DFT results

Compound & Space group & System & Method & Remark & Energy of substitution [eV] \\
\hline
CaNi$_4$O$_8$ & R$\bar{3}$m & silicon incorporated on the oxygen sublattice (Si$_{O}$) (site 1 of 2), substituted fraction x = 1/16 & DFT (PBEsol) & doubtful: a label or description may not fit the structure that was computed & -4.4 \\